crystal & symmetry & system & functional & atomic volume [Å³/atom] \\
\hline
Ru$_3$Ir & Pmm2 & +3% equibiaxial strain in (001) & PET-OMat-S (machine-learned potential) & 15 \\
TiReSe$_4$ & P2$_1$/m & - & PBE+D3(BJ) & 20 \\